Simulation summary

[r²SCAN on HSE06 geometries] monoclinic HfO2 [P21/c], C on O's site next to Sc on Hf's site, charge +2, spin 1/2, on the O site with 3 Hf at a mean 2.08 Å, about C1 symmetry, nucleus: Sc with 6 O at 2.04 to 2.24 Å and 1 C at 2.65 Å, part of the defect, 2.65 Å from the atom with the most spin: Voronoi spin population of the atom = 0.002 electrons